Computed values

compound  space group  method  remark  result
barium thulium oxide (Ba$_{3}$Tm$_{4}$O$_{9}$)  R32  DFT (r2SCAN)  4f levels left out  calculated least direct gap 3.89 eV
iron(III) antimonate  I4$_{1}$md  hybrid DFT (HSE06)  -  calculated least direct gap 3.11 eV
La-Ag-Bi compound La$_{3}$Ag$_{3}$Bi$_{4}$  I$\bar{4}$3d  hybrid DFT (HSE06)  -  calculated least direct gap 0.92 eV
osmium molybdenum chloride (OsMoCl$_{8}$)  P2  r2SCAN+U  -  calculated least direct gap 0.15 eV
copper hydroxide fluoride  Pna2$_{1}$  PBE0  -  calculated least direct gap 4.93 eV; density 4.68 g/cm³
rubidium manganese fluoride (Rb$_{4}$Mn$_{3}$F$_{12}$)  Cmmm  r2SCAN+U  -  calculated least direct gap 1.48 eV
Mg$_{3}$P$_{2}$Te  P6$_{3}$22  r2SCANh  -  calculated least direct gap 2.09 eV; density 2.70 g/cm³; energy above competing phases 220 meV/atom
Sr(OH)2  P-3m1  hybrid DFT (HSE06)  -  calculated least direct gap 5.67 eV